Computed values

compound, space group, case, observed, method, remark, calculated band-gap energy [eV]
Tl3HgBr5, I4/mcm, -, -, HSEsol, -, 2.66
NaHgPO4, Cmcm, -, -, HSE06, -, 3.32
thortveitite-type scandium digermanate, -, -, -, HSE06, -, 6.34
Sn2SeS, Pmc2_1, -, -, HSE06, -, 0.87
GdRhTe, F-43m, -, -, HSE06, -, 0.79
CaPdF6, R-3, -, -, HSE06, -, 4.49
cubic boron monoarsenide, -, -, band gap = 1.8 eV (approximate value), HSE06, -, 1.83
SrCaGe, Pnma, -, -, G0W0 with spin-orbit coupling, -, 1.01
Y7IrV8O32, I-4, -, -, r2SCANh, -, 1.80
MgS2O7 (magnesium disulfate), P-1, -, -, HSE06, -, 7.92
In2O3, Pnma, -, "In2O3 (Ia-3): optical gap = 3.75 eV (direct, undoped)", HSE06, -, 1.71
Ti7Sn4, R-3m, -, -, r2SCAN+rVV10, -, 0.00
Ba7BeGe8O24, P1, -, -, HSE06, -, 5.29
Nb4Rh4P4H, Pm, no spin, -, r²SCAN, -, 0.00
RbNaPrNbO5, P4/nmm, -, -, HSE06, 4f levels left out, 4.87
Ba4RuO6, R-3c, -, -, HSE06, -, 1.88
pyrochlore Y2Mn2O7, -, -, -, HSE06, -, 2.76
rhombohedral dibismuth triselenide, -, -, band gap = 0.28 eV (tetradymite type), HSE06, -, 1.03
Ag4Hg3Sn2Se9, Cm, -, -, HSE06, -, 0.28
Ca7ZnTi8Te8O48, P312, -, -, r2SCANh, -, 4.00
MnB4 (manganese tetraboride), P2_1/c, no spin, -, r²SCAN, -, 0.00
Ti3CN2, Immm, -, -, HSE06, -, 0.00
InSbSe, Pm, -, -, G0W0 with spin-orbit coupling, -, 1.59
BiInO2, R-3m, -, -, HSE06 with spin-orbit coupling, -, 0.00